K2LiNaSSe (space group Pmm2, no. 25), under biaxial strain of -0.5% in the (100) plane; WC; V/N: 24.7 Å^3/atom
Ta5W (space group P-3m1, no. 164); EAM (force field); V/N: 17.6 Å^3/atom